| formula | system | theory | remark | result |
|---|---|---|---|---|
| homogeneous gas reaction SiH2I2 + NH2 → SiHI2 + NH3 (abstraction route) | - | transition-state theory with Eckart tunneling on PBE0-D3(BJ)//ωB97X-D3(BJ) | - | log10(k∞/cm³ molecule⁻¹ s⁻¹) at 100 °C -12.1; log10(k∞/cm³ molecule⁻¹ s⁻¹) at 200 °C -12.2; log10(k∞/cm³ molecule⁻¹ s⁻¹) at 300 °C -12.3; log10(k∞/cm³ molecule⁻¹ s⁻¹) at 400 °C -12.3 |
| the gas-phase oxidative addition PtCl2(CO)2 + GeH4 → PtH(GeH3)Cl2(CO)2 | - | transition-state theory with Eckart tunneling on r2SCAN-D4//ωB97X-D3(BJ) | the same calculation in ωB97M-V missed its lab check on rates; may be far slower at low pressure | log10(k∞/cm³ molecule⁻¹ s⁻¹) at 100 °C -25.8; log10(k∞/cm³ molecule⁻¹ s⁻¹) at 200 °C -23.1; log10(k∞/cm³ molecule⁻¹ s⁻¹) at 300 °C -21.3; log10(k∞/cm³ molecule⁻¹ s⁻¹) at 400 °C -20.0 |
| the gas-phase ligand exchange Ru(acac)3 + BH3 → RuH(acac)2 + BH2OC(CH3)(CHC(CH3)(O)) | acac: acetylacetonate | transition-state theory with Eckart tunneling on ωB97M-V//ωB97X-D3(BJ) | not checked against measurements; overstated, as the saddle lies below the reactants | log10(k∞/cm³ molecule⁻¹ s⁻¹) at 100 °C -12.5; log10(k∞/cm³ molecule⁻¹ s⁻¹) at 200 °C -12.9; log10(k∞/cm³ molecule⁻¹ s⁻¹) at 300 °C -13.1; log10(k∞/cm³ molecule⁻¹ s⁻¹) at 400 °C -13.3 |
| oxidative addition IrCl(CO)2(g) + CH3OH(g) → IrH(CH3O)Cl(CO)2(g) | - | transition-state theory with Eckart tunneling on r2SCAN-D4//ωB97X-D3(BJ) | the same calculation in ωB97M-V missed its lab check on rates; may be far slower at low pressure; the pair may be trapped as a complex | log10(k∞/cm³ molecule⁻¹ s⁻¹) at 100 °C -16.9; log10(k∞/cm³ molecule⁻¹ s⁻¹) at 200 °C -16.4; log10(k∞/cm³ molecule⁻¹ s⁻¹) at 300 °C -16.1; log10(k∞/cm³ molecule⁻¹ s⁻¹) at 400 °C -15.8 |
| gas-phase abstraction Ti(CH3CH(CH3)O)4 + CH3 → Ti(CH3CH(CH3)O)3(CH3C(CH3)O) + CH4 | - | transition-state theory with Eckart tunneling on ωB97M-V//ωB97X-D3(BJ) | not checked against measurements | log10(k∞/cm³ molecule⁻¹ s⁻¹) at 100 °C -16.5; log10(k∞/cm³ molecule⁻¹ s⁻¹) at 200 °C -15.7; log10(k∞/cm³ molecule⁻¹ s⁻¹) at 300 °C -15.2; log10(k∞/cm³ molecule⁻¹ s⁻¹) at 400 °C -14.7 |
| the gas-phase abstraction Ti(N(CH3)2)2Cl2 + OH → Ti(CH3NCH2)(N(CH3)2)Cl2 + H2O | - | transition-state theory with Eckart tunneling on r2SCAN-D4//ωB97X-D3(BJ) | not checked against measurements; in ωB97M-V at 300 °C it's limited by collisions, so only an upper bound; overstated, as the saddle lies below the reactants | log10(k∞/cm³ molecule⁻¹ s⁻¹) at 100 °C -9.3; log10(k∞/cm³ molecule⁻¹ s⁻¹) at 200 °C -9.2; log10(k∞/cm³ molecule⁻¹ s⁻¹) at 300 °C -9.2; log10(k∞/cm³ molecule⁻¹ s⁻¹) at 400 °C -9.1 |
| the gas-phase protolysis Al(CH3CH(CH3)O)(CH3)2 + CH3C(O)OH → Al(CH3CH(CH3)O)(CH3C(O)O)(CH3) + CH4 | - | transition-state theory with Eckart tunneling on ωB97M-V//ωB97X-D3(BJ) | this method missed its lab check on rates; overstated, as the saddle lies below the reactants | log10(k∞/cm³ molecule⁻¹ s⁻¹) at 100 °C -9.5; log10(k∞/cm³ molecule⁻¹ s⁻¹) at 200 °C -9.5; log10(k∞/cm³ molecule⁻¹ s⁻¹) at 300 °C -10.1; log10(k∞/cm³ molecule⁻¹ s⁻¹) at 400 °C -10.9 |
| the gas-phase silylation HfI4 + SiHCl3 → Hf(SiCl3)I3 + HI | - | transition-state theory with Eckart tunneling on PW6B95-D3(BJ)//ωB97X-D3(BJ) | not checked against measurements | log10(k∞/cm³ molecule⁻¹ s⁻¹) at 100 °C -37.2; log10(k∞/cm³ molecule⁻¹ s⁻¹) at 200 °C -32.4; log10(k∞/cm³ molecule⁻¹ s⁻¹) at 300 °C -29.3; log10(k∞/cm³ molecule⁻¹ s⁻¹) at 400 °C -27.1 |
| gas-phase formation of Ti(OH)3Br and HBr from Ti(OH)2Br2 and H2O by protonolysis | - | transition-state theory with Eckart tunneling on r2SCAN-D4//ωB97X-D3(BJ) | the same calculation in ωB97M-V missed its lab check on rates | log10(k∞/cm³ molecule⁻¹ s⁻¹) at 100 °C -15.3; log10(k∞/cm³ molecule⁻¹ s⁻¹) at 200 °C -14.9; log10(k∞/cm³ molecule⁻¹ s⁻¹) at 300 °C -14.7; log10(k∞/cm³ molecule⁻¹ s⁻¹) at 400 °C -14.4 |
| gas-phase formation of BClF2 and HCl from BCl2F and HF by protonolysis | - | transition-state theory with Eckart tunneling on PBE0-D3(BJ)//ωB97X-D3(BJ) | the same calculation in ωB97M-V missed its lab check on rates | log10(k∞/cm³ molecule⁻¹ s⁻¹) at 100 °C -19.6; log10(k∞/cm³ molecule⁻¹ s⁻¹) at 200 °C -18.2; log10(k∞/cm³ molecule⁻¹ s⁻¹) at 300 °C -17.3; log10(k∞/cm³ molecule⁻¹ s⁻¹) at 400 °C -16.5 |
| homogeneous gas reaction SiH(CH3)3 + CF3 → Si(CH3)3 + CHF3 (abstraction route) | - | transition-state theory with Eckart tunneling on PW6B95-D3(BJ)//ωB97X-D3(BJ) | - | log10(k∞/cm³ molecule⁻¹ s⁻¹) at 100 °C -14.7; log10(k∞/cm³ molecule⁻¹ s⁻¹) at 200 °C -14.5; log10(k∞/cm³ molecule⁻¹ s⁻¹) at 300 °C -14.3; log10(k∞/cm³ molecule⁻¹ s⁻¹) at 400 °C -14.1 |
| reaction of SiH2I2 with Si2Cl6 to form SiHI2SiCl3 and SiHCl3 in the gas phase | - | transition-state theory with Eckart tunneling on ωB97M-V//ωB97X-D3(BJ) | not checked against measurements | log10(k∞/cm³ molecule⁻¹ s⁻¹) at 100 °C -53.9; log10(k∞/cm³ molecule⁻¹ s⁻¹) at 200 °C -45.8; log10(k∞/cm³ molecule⁻¹ s⁻¹) at 300 °C -40.6; log10(k∞/cm³ molecule⁻¹ s⁻¹) at 400 °C -36.9 |
| the gas-phase protolysis Nb(CH3O)F4 + CH3OH → Nb(CH3O)2F3 + HF | - | transition-state theory with Eckart tunneling on ωB97M-V//ωB97X-D3(BJ) | this method missed its lab check on rates; overstated, as the saddle lies below the reactants | log10(k∞/cm³ molecule⁻¹ s⁻¹) at 100 °C -14.8; log10(k∞/cm³ molecule⁻¹ s⁻¹) at 200 °C -14.8; log10(k∞/cm³ molecule⁻¹ s⁻¹) at 300 °C -14.7; log10(k∞/cm³ molecule⁻¹ s⁻¹) at 400 °C -14.7 |
| oxidative addition Pt(CH2CHCH2)2(g) + SiHCl3(g) → PtH(CH2CHCH2)2(SiCl3)(g) | - | transition-state theory with Eckart tunneling on r2SCAN-D4//ωB97X-D3(BJ) | the same calculation in ωB97M-V missed its lab check on rates; may be far slower at low pressure | log10(k∞/cm³ molecule⁻¹ s⁻¹) at 100 °C -19.5; log10(k∞/cm³ molecule⁻¹ s⁻¹) at 200 °C -18.6; log10(k∞/cm³ molecule⁻¹ s⁻¹) at 300 °C -18.0; log10(k∞/cm³ molecule⁻¹ s⁻¹) at 400 °C -17.6 |
| gas-phase protolysis Ru(CH2CHCH2)2(cod) + N2H4 → Ru(CH2CHCH2)(NH2NH)(cod) + CH3CHCH2 | cod: 1,5-cyclooctadiene | transition-state theory with Eckart tunneling on PW6B95-D3(BJ)//ωB97X-D3(BJ) | the same calculation in ωB97M-V missed its lab check on rates; a far lower saddle may exist | log10(k∞/cm³ molecule⁻¹ s⁻¹) at 100 °C -27.9; log10(k∞/cm³ molecule⁻¹ s⁻¹) at 200 °C -25.1; log10(k∞/cm³ molecule⁻¹ s⁻¹) at 300 °C -23.3; log10(k∞/cm³ molecule⁻¹ s⁻¹) at 400 °C -21.9 |
| gas-phase formation of SiH(OH)3 and CH4 from SiH(CH3)(OH)2 and H2O by protonolysis | - | transition-state theory with Eckart tunneling on ωB97M-V//ωB97X-D3(BJ) | this method missed its lab check on rates | log10(k∞/cm³ molecule⁻¹ s⁻¹) at 100 °C -35.9; log10(k∞/cm³ molecule⁻¹ s⁻¹) at 200 °C -31.5; log10(k∞/cm³ molecule⁻¹ s⁻¹) at 300 °C -28.6; log10(k∞/cm³ molecule⁻¹ s⁻¹) at 400 °C -26.5 |
| gas-phase protolysis YCp3 + HCl → YCp2Cl + CpH | - | transition-state theory with Eckart tunneling on ωB97M-V//ωB97X-D3(BJ) | this method missed its lab check on rates; overstated, as the saddle lies below the reactants | log10(k∞/cm³ molecule⁻¹ s⁻¹) at 100 °C -12.7; log10(k∞/cm³ molecule⁻¹ s⁻¹) at 200 °C -12.7; log10(k∞/cm³ molecule⁻¹ s⁻¹) at 300 °C -12.6; log10(k∞/cm³ molecule⁻¹ s⁻¹) at 400 °C -12.6 |
| gas-phase formation of Ta(NH2)3Br2 and HBr from Ta(NH2)2Br3 and NH3 by protonolysis | - | transition-state theory with Eckart tunneling on PBE0-D3(BJ)//ωB97X-D3(BJ) | the same calculation in ωB97M-V missed its lab check on rates | log10(k∞/cm³ molecule⁻¹ s⁻¹) at 100 °C -17.4; log10(k∞/cm³ molecule⁻¹ s⁻¹) at 200 °C -16.2; log10(k∞/cm³ molecule⁻¹ s⁻¹) at 300 °C -15.6; log10(k∞/cm³ molecule⁻¹ s⁻¹) at 400 °C -15.3 |
| gas-phase formation of Sn(CH3)2I2 and CH4 from Sn(CH3)3I and HI by protonolysis | - | transition-state theory with Eckart tunneling on CCSD(T)//ωB97X-D3(BJ) | the same calculation in ωB97M-V missed its lab check on rates; its basis overbinds saddles with such heavy atoms, so the barrier is probably too low | log10(k∞/cm³ molecule⁻¹ s⁻¹) at 100 °C -25.7; log10(k∞/cm³ molecule⁻¹ s⁻¹) at 200 °C -23.2; log10(k∞/cm³ molecule⁻¹ s⁻¹) at 300 °C -21.5; log10(k∞/cm³ molecule⁻¹ s⁻¹) at 400 °C -20.3 |
| the gas-phase abstraction Ni(dmap)2 + CH3 → Ni(CH3N(CH2)CH2CH(CH3)O)(dmap) + CH4 | dmap: 1-dimethylamino-2-propoxide | transition-state theory with Eckart tunneling on PW6B95-D3(BJ)//ωB97X-D3(BJ) | not checked against measurements; spin-contaminated | log10(k∞/cm³ molecule⁻¹ s⁻¹) at 100 °C -17.4; log10(k∞/cm³ molecule⁻¹ s⁻¹) at 200 °C -16.6; log10(k∞/cm³ molecule⁻¹ s⁻¹) at 300 °C -16.1; log10(k∞/cm³ molecule⁻¹ s⁻¹) at 400 °C -15.6 |
| the gas-phase silylation CrO2Cl2 + Si2Cl6 → CrO2(SiCl3)Cl + SiCl4 | - | transition-state theory with Eckart tunneling on ωB97M-V//ωB97X-D3(BJ) | not checked against measurements | log10(k∞/cm³ molecule⁻¹ s⁻¹) at 100 °C -46.6; log10(k∞/cm³ molecule⁻¹ s⁻¹) at 200 °C -40.1; log10(k∞/cm³ molecule⁻¹ s⁻¹) at 300 °C -35.7; log10(k∞/cm³ molecule⁻¹ s⁻¹) at 400 °C -32.7 |
| gas-phase formation of Ru(OH)3Cl and HCl from Ru(OH)2Cl2 and H2O by protonolysis | - | transition-state theory with Eckart tunneling on PBE0-D3(BJ)//ωB97X-D3(BJ) | the same calculation in ωB97M-V missed its lab check on rates; overstated, as the saddle lies below the reactants | log10(k∞/cm³ molecule⁻¹ s⁻¹) at 100 °C -13.4; log10(k∞/cm³ molecule⁻¹ s⁻¹) at 200 °C -13.1; log10(k∞/cm³ molecule⁻¹ s⁻¹) at 300 °C -13.1; log10(k∞/cm³ molecule⁻¹ s⁻¹) at 400 °C -13.2 |
| the gas-phase ligand exchange Ni(CH2CHCH2)Cp + BCl3 → NiCpCl + BCl2CH2CHCH2 | - | transition-state theory with Eckart tunneling on r2SCAN-D4//ωB97X-D3(BJ) | not checked against measurements; spin-contaminated; needs a change of spin, so may be far slower | log10 k (k in cm³ molecule⁻¹ s⁻¹, 100 °C, singlet path, high-pressure limit) -22.5; log10 k (k in cm³ molecule⁻¹ s⁻¹, 200 °C, singlet path, high-pressure limit) -20.9; log10 k (k in cm³ molecule⁻¹ s⁻¹, 300 °C, singlet path, high-pressure limit) -19.9; log10 k (k in cm³ molecule⁻¹ s⁻¹, 400 °C, singlet path, high-pressure limit) -19.1 |
| gas-phase formation of Ti(CH3O)3Cl and HCl from Ti(CH3O)2Cl2 and CH3OH by protonolysis | - | transition-state theory with Eckart tunneling on r2SCAN-D4//ωB97X-D3(BJ) | the same calculation in ωB97M-V missed its lab check on rates | log10(k∞/cm³ molecule⁻¹ s⁻¹) at 100 °C -14.8; log10(k∞/cm³ molecule⁻¹ s⁻¹) at 200 °C -14.7; log10(k∞/cm³ molecule⁻¹ s⁻¹) at 300 °C -14.7; log10(k∞/cm³ molecule⁻¹ s⁻¹) at 400 °C -14.6 |